Simulation summary

DFT (r2SCAN) run on a-InGaZnO4 at a low density of 5.53 g/cm³, In atom (bonded to 5 O; to 6 O without the defect; 2.67 Å from the defect) at an O vacancy (charge +2; the missing O was bonded to 2 In, 1 Ga and 1 Zn; nearest metals Ga at 2.0 Å, Zn at 2.0 Å, In at 2.2 Å, In at 2.7 Å and In at 2.8 Å) (remark: not checked against measurements; a learned potential made the glass; without the cell's charged background, about 0.2 eV higher per unit of positive charge; with the core hole its sign may differ) finished: initial-state contribution to the In 1s binding energy shift from the average over In atoms in the defect-free film = 0.14 eV, ΔEB(In 1s, initial state) with respect to the same site in the defect-free cell = 0.30 eV